First-principles data

## α-quartz GeO2, defect pair of Y replacing Ge and F replacing O (Y_Ge–F_O), charge +1, spin 1/2, about C1 symmetry, nucleus: Ge with 4 O at 1.73 to 1.74 Å, 3.6 Å from the atom with the most spin
HSE06 results
⁷³Ge NQCC (eQV_zz/h): -10.6 MHz
η_Q: 0.83
site spin magnetisation (Voronoi-cell integration): -0.001 electrons

## the gas-phase protolysis TaH3Cp2 + N2H4 → TaH2(NH2NH)Cp2 + H2
PBE0-D3(BJ)//ωB97X-D3(BJ) results
remark: the same calculation in ωB97M-V missed its lab check on activation energies; part of the path wasn't followed, so the barrier may be higher
Δ‡H at 298 K (singlet PES, referenced to separated reactants): 183.8 kJ/mol

## orthorhombic rhodium silicide (RhSi) (Pnma), Li_i diffusion, cell setting with b < a < c
r²SCAN results
net atomic charge of Li from Bader analysis, lowest-energy state: 0.79 e
local magnetic moment on Li in the most stable configuration: 0 μ_B
relaxation volume Ω_rel of the lowest-energy state: 7.9 Å^3
nearest lithium-silicon separation in the lowest-energy state: 2.14 Å
nearest lithium-rhodium separation in the lowest-energy state: 2.33 Å

## zinc blende GaN with Li on 4.17% of the cation sites and Ti on 8.33% of the cation sites, stress-free, one quasi-random Ga42Ti4Li2N48 cell
LDA results
remark: not checked against measurements
unit-cell parameter a: 4.467 Å